Calculated properties

Calculations on orthorhombic ZnHgCdS3 (Pmm2) with DFT-PBEsol yield a calculated width of the largest electronic gap close to E_F of 0.599 eV and a calculated energy of the lowest unoccupied state relative to the highest occupied state of 0.599 eV.

With DFT-PBEsol, we obtain for the (11-20) surface of Mn2Fe5Co (P3m1) (6.1 Å film) (remark: doubtful) a specific surface energy of 3.44 J/m2.